{"formula": "Si(110) slab with the remaining surface sites capped by H atoms", "case": "reaction GeH3SiH3(g) → GeH3* + SiH3* (dissociative adsorption) at two bonded surface atoms (bare Si and bare Si), in-plane supercell area of 1.25 nm²", "xc": "transition-state theory on r2SCAN+rVV10", "remark": "this method missed its lab check on barriers; a lower path may exist", "log10 reaction rate (s⁻¹ per free site, from the gas, 1 Torr, 400 °C)": 0.2, "log10 reaction rate (s⁻¹ per free site, from the gas, 1 Torr, 600 °C)": 0.5, "log10 reaction rate (s⁻¹ per free site, from the gas, 1 Torr, 800 °C)": 0.7, "log10 reaction rate (s⁻¹ per free site, from the gas, 1 Torr, 1000 °C)": 0.9, "base-10 logarithm of the forward reaction rate constant (s⁻¹) from the adsorbed complex at 400 °C": 7.5, "base-10 logarithm of the forward reaction rate constant (s⁻¹) from the adsorbed complex at 600 °C": 8.6}
{"formula": "α-cristobalite SiO2(101) with an F coverage of 4.9 nm⁻²", "case": "etch step (*O)3SiF + CF3(g) → (*O)2SiF• + *OCF3 (CF3• breaking the Si-O back bond, from the O side), surface area of 1.63 nm² per cell", "xc": "transition-state theory on ωB97M-V//r2SCAN+rVV10", "remark": "r2SCAN+rVV10 missed its lab check on barriers; semilocal DFT tends to lower or remove radicals' barriers", "log10 of the rate per empty site in s⁻¹ for gas-phase reactant at 1 Torr crossing the barrier at 25 °C": -52.1, "log10 of the rate per empty site in s⁻¹ for gas-phase reactant at 1 Torr crossing the barrier at 250 °C": -29.2, "log10 of the rate per empty site in s⁻¹ for gas-phase reactant at 1 Torr crossing the barrier at 600 °C": -16.8, "log10 of the surface reaction rate constant in s⁻¹ at 25 °C, from the adsorbed state": -44.7, "log10 of the surface reaction rate constant in s⁻¹ at 250 °C, from the adsorbed state": -20.8}
{"formula": "amorphous Si3N4 with 4.3 NH2 and 4.3 NH per nm²", "case": "etch step (*N)2(*NH)Si(NH2) + H2O(g) → (*N)(*NH)Si(NH2)(OH) + *NH (H2O breaking the Si-N back bond (to *N)), at the Si that starts bonded to N at 1.71, N at 1.71, N at 1.81 and N at 1.85 Å, whose 1.85 Å bond breaks, 1.16 nm² cell", "xc": "transition-state theory on rev-vdW-DF2//r2SCAN+rVV10", "remark": "r2SCAN+rVV10 missed its lab check on barriers; a higher saddle may lie on the way; its edge-sharing tetrahedra may be unusually reactive; one patch of a glass that a learned potential made; one site of one small amorphous model; the surface is metastable, as it has a lower form", "log10 reaction rate (s⁻¹ per free site, from gas, 1 Torr, 25 °C)": -12.8, "log10 reaction rate (s⁻¹ per free site, from gas, 1 Torr, 250 °C)": -6.8, "log10 reaction rate (s⁻¹ per free site, from gas, 1 Torr, 600 °C)": -3.5, "log10 k (k in s⁻¹, reaction from the adsorbed state, 25 °C)": -12.1, "log10 k (k in s⁻¹, reaction from the adsorbed state, 250 °C)": -1.9, "log10 k (k in s⁻¹, reaction from the adsorbed state, 600 °C)": 3.5}
{"formula": "Ge(100)(2×1) with two H atoms per dimer (one on each Ge)", "case": "etch step (*Ge)2(*GeH)GeH + CF2(g) → (*Ge)(*GeH)GeH-CF2-*Ge (CF2 inserting into the Ge-Ge back bond), simulation cell of 1.28 nm²", "xc": "transition-state theory on RPBE//r2SCAN+rVV10", "remark": "r2SCAN+rVV10 missed its lab check on barriers", "log10 reaction rate (s⁻¹ per free site, from gas, 1 Torr, 25 °C)": -14.0, "log10 reaction rate (s⁻¹ per free site, from gas, 1 Torr, 250 °C)": -7.6, "log10 reaction rate (s⁻¹ per free site, from gas, 1 Torr, 600 °C)": -4.0}
{"formula": "otherwise H-passivated 4H-SiC(000-1) surface with bilayer-high steps", "case": "reaction SiHCl3(g) → SiCl3* + H* (dissociative adsorption) at two neighbouring atoms of a step's edge (bare Si and bare Si), A = 2.62 nm² per surface cell", "xc": "transition-state theory on ωB97M-V//r2SCAN+rVV10", "remark": "r2SCAN+rVV10 missed its lab check on barriers; a barrierless path may exist; a spin crossing wasn't calculated; a structure isn't fully relaxed; its electronic state is in doubt", "base-10 logarithm of the per-site rate (s⁻¹, per free site) of barrier crossing from the gas at 1 Torr and 1100 °C": 3.7, "base-10 logarithm of the per-site rate (s⁻¹, per free site) of barrier crossing from the gas at 1 Torr and 1350 °C": 3.6, "base-10 logarithm of the per-site rate (s⁻¹, per free site) of barrier crossing from the gas at 1 Torr and 1600 °C": 3.6}
{"formula": "otherwise H-saturated Si(001)(2×1)", "case": "reaction SiH3Cl(g) → SiH3* + Cl* (dissociative adsorption; SiH3 goes to the Ge atom and Cl to the Si atom) at neighbouring atoms of two dimers in one row (bare Si and bare Ge), A = 2.36 nm² per surface cell", "xc": "transition-state theory on HSE06-D3(BJ)//r2SCAN+rVV10", "remark": "r2SCAN+rVV10 missed its lab check on barriers", "base-10 logarithm of the per-site rate (s⁻¹, per free site) of barrier crossing from the gas at 1 Torr and 400 °C": 4.2, "base-10 logarithm of the per-site rate (s⁻¹, per free site) of barrier crossing from the gas at 1 Torr and 600 °C": 3.7, "base-10 logarithm of the per-site rate (s⁻¹, per free site) of barrier crossing from the gas at 1 Torr and 800 °C": 3.5, "base-10 logarithm of the per-site rate (s⁻¹, per free site) of barrier crossing from the gas at 1 Torr and 1000 °C": 3.4, "log10 of the surface reaction rate constant in s⁻¹, starting from the adsorbed state, at 400 °C": 10.5, "log10 of the surface reaction rate constant in s⁻¹, starting from the adsorbed state, at 600 °C": 11.0}